Simulation summary

Crystal & Symmetry & Method & Largest atomic magnetic moment [μB] & Magnetisation μ0M [T] & E(lowest non-FM order) − E(FM) [meV per magnetic atom] \\
\hline
LaCuF6 & R-3m & r2SCAN meta-GGA & 1.21 & 0.00 & -22 \\